First-principles data

## TlCuBr$_2$ [I-42d, tetragonal]
r²SCAN+rVV10 results
volumetric mass density: 6.64 g/cm^3
atomisation energy per atom: 2.98 eV atom⁻¹

## TlSbSe$_2$ [P2$_1$/m, monoclinic]
PBE results
total magnetic moment per atom: 0.00 μB/atom

## Be$_3$SbN$_3$ [P-3, trigonal]
r²SCAN+rVV10 results
G-modulus: 45 GPa
Young modulus: 104 GPa

## Mn3CrS4 [Pm]
r²SCAN+rVV10 results
formation energy per atom: -0.97 eV atom⁻¹